{"formula": "TiN(001)/monoclinic HfO2(010)/TiN(001) capacitor with excess oxygen (3.7 atoms/nm²)", "case": "Al on Hf's site (3.3 Å into the monoclinic HfO2(010) from the electrode's outer plane; nearest its centre are Al at 0.0 Å, O at 1.8 Å and O at 1.8 Å) in a stack", "xc": "PBEsol on r2SCAN geometries", "remark": "atoms' shifts narrowly missed their lab check; one small model of the interface", "initial-state Ti 2p binding-energy shift caused by the defect (one atom 3.5 Å from the defect's centre) [eV]": 0.19, "initial-state Hf 4f binding-energy shift caused by the defect (one atom 3.6 Å from the defect's centre) [eV]": 0.08, "initial-state O 1s binding-energy shift caused by the defect (one atom 3.6 Å from the defect's centre) [eV]": 0.06, "initial-state N 1s binding-energy shift caused by the defect (one atom 3.6 Å from the defect's centre) [eV]": -0.14}
{"formula": "TiN(001)/monoclinic ZrO2(010)/TiN(001) capacitor with excess oxygen (5.5 atoms/nm²)", "case": "Al on Zr's site (3.4 Å into the monoclinic ZrO2(010) from the electrode's outer plane; nearest its centre are Al at 0.0 Å, O at 1.7 Å and O at 1.8 Å) in a stack", "xc": "PBEsol on r2SCAN geometries", "remark": "atoms' shifts narrowly missed their lab check; one small model of the interface; includes a wider rearrangement of the stack; atoms move off their sites", "initial-state Ti 2p binding-energy shift caused by the defect (one atom 3.1 Å from the defect's centre) [eV]": -0.15, "initial-state Zr 3d binding-energy shift caused by the defect (one atom 3.1 Å from the defect's centre) [eV]": 0.18, "initial-state O 1s binding-energy shift caused by the defect (one atom 3.2 Å from the defect's centre) [eV]": 0.18, "initial-state Zr 3d binding-energy shift caused by the defect (one atom 3.3 Å from the defect's centre) [eV]": -0.10, "initial-state O 1s binding-energy shift caused by the defect (one atom 3.3 Å from the defect's centre, the lower in value of 2 sorts there) [eV]": -0.12, "initial-state O 1s binding-energy shift caused by the defect (one atom 3.3 Å from the defect's centre, the higher in value of 2 sorts there) [eV]": 0.02}
{"formula": "TiN(001)/a-Al2O3/TiN(001) (+5.2 O/nm²)", "case": "O on N's site (in the electrode's outer plane; nearest its centre are O at 0.0 Å, Ti at 2.1 Å and Ti at 2.2 Å) in a stack", "xc": "PBEsol on r2SCAN geometries", "remark": "atoms' shifts narrowly missed their lab check; one small model of the interface; the stack has a lower, rebuilt form", "initial-state Ti 2p binding-energy shift caused by the defect (one atom 2.1 Å from the defect's centre) [eV]": 0.10, "initial-state Ti 2p binding-energy shift caused by the defect (mean over 3 atoms 2.2 Å from the defect's centre) [eV]": 0.12, "initial-state Ti 2p binding-energy shift caused by the defect (one atom 2.3 Å from the defect's centre) [eV]": 0.06, "initial-state N 1s binding-energy shift caused by the defect (mean over 4 atoms 2.9 Å from the defect's centre) [eV]": 0.05, "initial-state O 1s binding-energy shift caused by the defect (one atom 2.9 Å from the defect's centre) [eV]": 0.04, "initial-state O 1s binding-energy shift caused by the defect (mean over 2 atoms 3.0 Å from the defect's centre) [eV]": 0.08}
{"formula": "TiN(111)/orthorhombic Hf0.5Zr0.5O2/TiN(111) stack with 5.6 additional O atoms per nm²", "case": "Ti vacancy (in the electrode's outer plane that the polarization points towards; nearest its centre are N at 2.1 Å, N at 2.1 Å and N at 2.1 Å) in a stack", "xc": "PBEsol on r2SCAN geometries", "remark": "atoms' shifts narrowly missed their lab check; one small model of the interface; the oxide has a head-to-head domain wall", "initial-state Ti 2p binding-energy shift caused by the defect (one atom 3.0 Å from the defect's centre, the higher in value of 2 sorts there) [eV]": 0.16, "initial-state Hf 4f binding-energy shift caused by the defect (one atom 3.2 Å from the defect's centre) [eV]": -0.28, "initial-state Hf 4f binding-energy shift caused by the defect (one atom 3.3 Å from the defect's centre) [eV]": -0.17}
{"formula": "monoclinic HfO2(001) between Ti3AlC(001) electrodes", "case": "C vacancy (2.0 Å into the electrode from the electrode's outer plane; nearest its centre are Ti at 1.9 Å, Ti at 1.9 Å and Ti at 2.0 Å) in a stack", "xc": "PBEsol on r2SCAN geometries", "remark": "atoms' shifts narrowly missed their lab check; one small model of the interface; the stack's own moments are left out", "initial-state Ti 2p binding-energy shift caused by the defect (one atom 1.9 Å from the defect's centre, the lower in value of 2 sorts there) [eV]": 0.06, "initial-state Ti 2p binding-energy shift caused by the defect (one atom 1.9 Å from the defect's centre, the higher in value of 2 sorts there) [eV]": 0.12, "initial-state Ti 2p binding-energy shift caused by the defect (mean over 2 atoms 2.0 Å from the defect's centre) [eV]": 0.03, "initial-state Ti 2p binding-energy shift caused by the defect (one atom 2.1 Å from the defect's centre) [eV]": -0.14, "initial-state Ti 2p binding-energy shift caused by the defect (one atom 2.3 Å from the defect's centre) [eV]": 0.04, "initial-state Al 2p binding-energy shift caused by the defect (mean over 2 atoms 3.4 Å from the defect's centre, the lower in value of 2 sorts there) [eV]": -0.04}